First-principles data

* monoclinic ZrO2 (P21/c), Ta substituting for Zr, 25% Ta: r²SCAN net spin moment of the cell 0.951 μB, largest spin moment on one atom 0.250 μB
* rhombohedral CdCl₂ (cadmium chloride) (R-3m), two-dimensional crystal, number of layers: 1: rVV10 electron affinity 4.40 eV
* cotunnite-type BaH₂, (010) slab, d_slab = 8.2 Å: PBE0 electron affinity 0.52 eV
* monoclinic MoO₂Br₂ (Cc), two-dimensional crystal, number of layers: 1: vdW-DF2 ionization potential 6.81 eV
* monoclinic SnMoO₅ (tin molybdenum oxide) (P2₁/m), two-dimensional crystal, N = 2 layers: vdW-DF-C09 computed band gap 2.13 eV
* MoW₂S₄Se₂, Fe_W (next to 6 S) in a sheet, Fe doping level: 16.7%: HSE03 (remark: doubtful: the run may have ended in a false, metastable or unconverged electronic or spin state) electron affinity 4.88 eV
* rhombohedral Ni₂AuAlSb₂ (nickel gold aluminum antimonide) (R3m): PBEsol density of states within about 0.2 eV of the Fermi level 0.403 states/eV per atom
* Ga4AsP3 (P-43m), neutral Ga vacancy, 32-atom cell, from the pure elements: MACE-MPA-0 (machine-learned potential) defect formation energy 2.62 eV
* ZrC (zirconium carbide), slab cut parallel to the (001) plane, ~12 Å thick, outermost Zr replaced by Ta: PBEsol computed band gap 0.00 eV
* monoclinic In₂TeSe (Cm), two-dimensional crystal, N = 2 layers: PBEsol+D3 computed smallest direct gap 0.970 eV
* BiSb3Te6 (Cm), sheet, 2 layers: r2SCAN+rVV10 ionization potential 4.86 eV
* monoclinic BiCs₂SbO₄ (C2), N_O (next to 1 Sb), N doping level: 12.5%: PBE lattice constant a 8.456 Å, lattice constant b 9.949 Å, lattice constant c 5.950 Å, mean distance from the doped site to its nearest neighbour 2.015 Å, change in volume per atom 1.763 %
* 4H-SnS₂ (P6₃mc), two-dimensional crystal, number of layers: 1: r2SCAN+D3(BJ) ionization potential 7.08 eV [experiment: SnS2 (P-3m1): ionisation energy 6.44 eV (single crystal, 300 K, slight surface contamination, possible band bending, XPS)]
* cubic Li₃Zn intermetallic (Fm-3m), Bi_Zn, on 1 of 8 sublattice sites: optB88-vdW density of states within about 0.4 eV of the Fermi level 0.401 states/eV per atom
* D1a Ni₄Mo, (110) slab, d_slab = 8.1 Å: PBEsol (remark: doubtful: it includes the strain energy of another functional's geometry) surface energy 2.89 J/m²
* trigonal YCuTe₂ (yttrium copper telluride) (P3m1), (11-20) slab, d_slab = 6.4 Å: PBEsol surface energy 0.60 J/m²